DFT results

(202̄3) ordered Hf₀.₂Ti₀.₈N surface (space group P6₃/mmc)
functional: r2SCAN meta-GGA
surface formation energy: 2.43 J/m²

Pd3Cu2Au4Sn (space group R-3m), (10-11) surface
functional: r²SCAN+rVV10
surface formation energy: 1.56 J/m²

Y3Ni2RhSb3 (space group Imm2), (010) surface, no spin
functional: r2SCAN meta-GGA
surface formation energy: 1.25 J/m²

Sc2AlSi2 (space group P4/mbm), (301) surface
functional: r2SCAN meta-GGA
surface formation energy: 1.45 J/m²

(101̄0) hexagonal CoNiP surface, ISPIN = 1
functional: r2SCAN meta-GGA
surface formation energy: 2.10 J/m²

(101̄4) CaThB₄C₂ surface (space group R3̄m)
functional: r2SCAN meta-GGA
surface formation energy: 1.31 J/m²

(101) ordered InSb₀.₅As₀.₅ surface (space group P2₁2₁2₁)
functional: r²SCAN+rVV10
surface formation energy: 0.52 J/m²

ThGe2 (space group Cmcm), (111) surface
functional: r2SCAN meta-GGA
surface formation energy: 0.94 J/m²